Computed values

An F atom (in F6W; bonded to W; one of 2 alike) of reacted WF6 (split into F5W (on O and Zn) and F (on Zn)) on fluorinated wurtzite ZnO(10-10) (F coverage 11.9 nm⁻²) (adsorbed at a surface density of 0.75 × 10¹⁴ per cm²) was studied in r2SCAN+rVV10 (remark: the surface is metastable, as it has a lower form; other products may be lower), where its fluorine–tungsten bond length equals 1.84 Å and its vertical distance above the highest heavy atom of the adsorbate-free surface equals 1.8 Å.
Within r2SCAN+rVV10, an F atom (in F5W; bonded to W, and to In of the surface; one of 2 alike) of the adsorbed product of the step O-H* + WF6 → O-WF5* + HF on bixbyite-phase In₂O₃(111) after hydroxylation, with 3.4 OH/nm² in bridging positions (adsorbed at a surface density of 0.56 × 10¹⁴ per cm²) (remark: the product may have lower forms) is found to have a fluorine–tungsten bond length of 1.92 Å, a F(adsorbate)-In(surface) bond distance of 2.33 Å and a vertical distance above the highest heavy atom of the adsorbate-free surface of 0.8 Å.
Within r2SCAN+rVV10, an F atom (in F5W; bonded to W; one of 3 alike) of reacted WF6 (split into F5W (on Al and O) and F (on Al)) on bare a-Al₂O₃ surface (adsorbed at a surface density of 0.90 × 10¹⁴ per cm²) (remark: one small patch, and a learned potential made the glass; other products may be lower) is found to have a fluorine–tungsten bond length of 1.84 Å and a vertical distance above the highest heavy atom of the adsorbate-free surface of 2.0 Å.